First-principles data

According to PBEsol on HSE06 geometries, Ge$_{\mathrm{Si}}$-C$_{\mathrm{i}}$ in Si (charge +1, spin 1/2, about Cs symmetry, nucleus: Si with 1 C at 1.85 Å, 2 Si at 2.34 Å and 1 Ge at 2.50 Å, 1.85 Å from the atom with the most spin) (remark: sensitive to the k-mesh) has a net spin on the atom (in its Voronoi cell) of 0.018 electrons.